Simulation summary

1. Pt3Ga (space group I4/mcm), (101) surface, 4.5 Å film: TM (remark: doubtful: the cells may differ in a second way, such as a distortion that only some of them made, so their differences needn't come from the stated change) work function 5.3 eV
2. Bi2Sb2Se3Te3, sheet: LAK ionization energy 5.4 eV
3. copper tin sulfide (Cu2SnS3), (010)-cut slab, thickness ≈ 11 Å, indices referred to the ordered cell, Te substituted for the outermost S: DFT (r2SCAN) density of states within about 0.2 eV of the Fermi level 0.117 states/eV per atom
4. orthorhombic strontium magnesium rhodium arsenide (Sr2MgRh4As3) (space group #21), Ga dopant on an As site (Ga_As) (4-fold site), 1 of 9 replaced: MACE-MPA-0 (machine-learned potential) substitution energy 0.4 eV
5. monoclinic lanthanum yttrium lutetium oxide (LaY4LuO9) (space group #8), N dopant on an O site (N_O) (next to 2 La and 3 Y), 1 of 27 replaced: DFT (PBEsol) net spin moment of the cell 1 μB, largest spin moment on one atom 0.681 μB
6. trigonal TiMo2SiC4 (space group #156): DFT-LDA (remark: doubtful: it includes the strain energy of another functional's geometry) energy of formation 0.2 eV/atom
7. monoclinic mercury zinc sulfide (Hg2ZnS3) (space group #5), Ga dopant on a Hg site (Ga_Hg), 12.5% Ga doping: DFT-LDA (remark: doubtful: the moment doesn't fit the electron count, so bands are partly filled on this k-mesh) net spin moment of the cell 0.528 μB, largest spin moment on one atom 0.178 μB
8. monoclinic BaCF (space group #12): PBEsol+D3 (remark: doubtful: it includes the strain energy of another functional's geometry) energy of formation -1.9 eV/atom
9. HfZr3Mn4Rh4Ge4 (space group P-43m): hybrid DFT (HSE06) energy of mixing from ZrMnRhGe and HfMnRhGe in the F-43m structure -0.301 meV/atom
10. monoclinic Mg2Cd2Se3Te (space group #5), Cu dopant on a Cd site (Cu_Cd), 12.5% Cu doping: DFT (r2SCAN) net spin moment of the cell 1 μB, largest spin moment on one atom 0.348 μB
11. Ga7Al3 (space group P-1): hybrid DFT (HSE06) density of states within about 0.4 eV of the Fermi level 0.343 states/eV per atom
12. MgPbSe2 (space group R3m): DFT (PBEsol) hole mass (harmonic mean over directions) 0.385 m_e, shear modulus (Hill average) 25.56 GPa, Young's modulus (Hill average) 66.68 GPa, elastic constant C11 80.44 GPa, elastic constant C12 42.38 GPa
13. orthorhombic palladium gallium germanide (Pd8GaGe2) (space group #71), (001) face, 17.4 Å thick film: r2SCAN+SOC density of states within about 0.2 eV of the Fermi level 0.350 states/eV per atom
14. hexagonal yttrium silicide (YSi2) (space group #191), Li dopant on a Si site (Li_Si), 2.78% Li doping: hybrid DFT (HSE06) density of states within about 0.4 eV of the Fermi level 0.467 states/eV per atom
15. tetragonal Rb2TeCl6 (space group #87), In dopant on a Te site (In_Te), 1 of 4 replaced: hybrid DFT (HSE06) net spin moment of the cell 1 μB, largest spin moment on one atom 0.085 μB
16. monoclinic cesium rubidium silver sulfide (CsRbAg2S6) (space group #5): TASK mean electron mass 0.84 m_e
17. hexagonal AgGa3Al intermetallic (space group #186), neutral vacant Ag site (Va_Ag), 40-atom host supercell: hybrid DFT (HSE06) (remark: doubtful) density of states within about 0.4 eV of the Fermi level 0.294 states/eV per atom
18. tetragonal iron palladium antimonide (FePd5Sb) (space group #123), Os dopant on a Fe site (Os_Fe), 1 of 4 replaced: DFT-LDA (remark: doubtful: it includes the strain energy of another functional's geometry) substitution energy 1.7 eV
19. tetragonal TaMnIr2 intermetallic (space group #123): DFT (r2SCAN) density of states within about 0.4 eV of the Fermi level 0.689 states/eV per atom, spin polarisation near the Fermi level -23.91 %, largest spin moment on one atom 2.823 μB
20. orthorhombic Sc5Ni2Sn intermetallic (space group #69), Co dopant on a Ni site (Co_Ni), 1 of 8 replaced: MACE-MPA-0 (machine-learned potential) substitution energy 0.2 eV
21. In2Te4S (space group C2/m): r2SCAN+D3(BJ) volume 32 Å³/atom
22. trigonal Hf6GeAs2 (space group #157), Nb dopant on a Hf site (Nb_Hf) (12-fold site), 1 of 18 replaced: DFT (r2SCAN) lattice constant a 7.217 Å, lattice constant c 3.799 Å, mean distance from the doped site to its 12 nearest neighbours 2.985 Å, change in volume per atom -0.635 %
23. tetragonal scandium palladium telluride (ScPd5Te) (space group #123), Se dopant on a Te site (Se_Te), 1 of 4 replaced: r2SCAN+rVV10+SOC density of states within about 0.4 eV of the Fermi level 0.364 states/eV per atom
24. rhombohedral cadmium iron sulfide (Cd25Fe2S27) (space group #160), far configuration: PET-OMat-S (machine-learned potential) interaction energy of the pair (negative for attraction) -0.015 eV
25. tetragonal CuIn2AsTe2 (space group #119), (100) face, 4.4 Å thick film: HSE12 calculated smallest direct gap 1.472 eV
26. rhombohedral hafnium tantalum carbide (Hf2Ta5C7) (space group #166), W dopant on a Ta site (W_Ta) (site 1 of 3), 20% W doping: DFT (r2SCAN) lattice constant a 3.178 Å, lattice constant c 54.42 Å, mean distance from the doped site to its 6 nearest neighbours 2.207 Å, change in volume per atom -1.066 %
27. VW3Rh8 (space group C2/m): PET-MAD-S 1.6 (machine-learned potential) volume 14 Å³/atom
28. tetragonal La4PdAg3 intermetallic (space group #123), (110) face, 10.6 Å thick film: hybrid DFT (HSE06) (remark: doubtful) density of states within about 0.2 eV of the Fermi level 0.733 states/eV per atom
29. tetragonal tantalum carbide (Ta4C5) (space group #87): DFT (PBEsol) density of states within about 0.4 eV of the Fermi level 0.370 states/eV per atom
30. cubic manganese copper telluride (MnCu3Te4) (space group #215): DFT (r2SCAN) density of states within about 0.4 eV of the Fermi level 0.590 states/eV per atom, spin polarisation near the Fermi level 15.12 %, largest spin moment on one atom 3.874 μB
31. hexagonal LaInAl intermetallic (space group #187), (11-20) face, 11.9 Å thick film: DFT (PBEsol) density of states within about 0.2 eV of the Fermi level 0.724 states/eV per atom
32. tetragonal CdHg2SeTe2 (space group #119), Al dopant on a Cd site (Al_Cd), 1 of 5 replaced: vdW-DF2 (remark: doubtful: it includes the strain energy of another functional's geometry) substitution energy -0.4 eV